Calculated properties

[phonons alone in PBEsol, with the spins held in order, at 300 K] VMnCo3Sn (P3m1): phonon-limited electrical resistivity at room temperature = 58.83 μΩ·cm, phonon-limited electron mean free path at room temperature = 6.6 nm
[phonons alone in PBEsol, with the spins held in order, at 300 K] Fe2Al (I4/mmm): phonon-limited electrical resistivity at room temperature = 20.01 μΩ·cm, phonon-limited electron mean free path at room temperature = 5.7 nm
[phonons alone in PBEsol, with the spins held in order, at 300 K] CrB-type MnB: phonon-limited electrical resistivity at room temperature = 19.07 μΩ·cm, phonon-limited electron mean free path at room temperature = 5.2 nm; vs experimental value: MnB (Pnma): resistivity = 57 μΩ cm (293 K)
[phonons alone in PBEsol, with the spins held in order, at 300 K] MnNiAl2 (P4/mmm): phonon-limited electrical resistivity at room temperature = 8.72 μΩ·cm, phonon-limited electron mean free path at room temperature = 20.0 nm